DFT results

Within r²SCAN, a (102)-oriented surface of Ru4Sc3Ta [I4/mmm] is found to have a surface energy of 2.47 J/m².
A (111)-oriented surface of BaGaLaO4 [P2_12_12_1] was studied in r²SCAN, where its surface energy equals 1.08 J/m².
A (120)-oriented surface of MgTe5Zn4 [I-4] was studied in r²SCAN+rVV10, where its surface energy equals 0.44 J/m².
A (310)-oriented surface of N3Sc3Zr [I-43m] was studied in r²SCAN, where its surface energy equals 1.80 J/m².
The (101) surface of Ir2BrCl5 [Cm] was studied in r²SCAN (remark: may be polar), where its surface energy equals 0.41 J/m².
Within r²SCAN, a (20-1)-oriented surface of thortveitite-type indium pyrosilicate is found to have a surface energy of 1.25 J/m².
A (21-31)-oriented surface of BaO4Sn3 [R3m] was studied in r²SCAN, where its surface energy equals 0.25 J/m².
Within r²SCAN+rVV10, the (211) surface of Ta8Os [I4/mmm] is found to have a surface energy of 3.35 J/m².